compound	case	method	remark	result
amorphous oxide of In and Zn in the atomic ratio 1:5	Zn atom (bonded to 4 O; 3.60 Å from the defect) at an O vacancy holding one H (charge +1; as H on metal; the missing O was bonded to 3 In; nearest metals In at 2.1 Å, In at 2.2 Å, In at 2.9 Å, In at 3.5 Å and Zn at 3.6 Å)	DFT (r2SCAN)	such values missed their lab check; a learned potential made the glass	quadrupole coupling C_Q of ⁶⁷Zn -16.2 MHz; field-gradient asymmetry η 0.60
gas-phase dissociative ionization e⁻ + TaCl3(NEtMe) → TaCl3 + NEtMe⁺ (rearranged) + 2 e⁻	-	PBE0-D3(BJ)//ωB97X-D3(BJ)	not checked against measurements; a ground state's spin is unsure	thermochemical threshold energy at 0 K 9.10 eV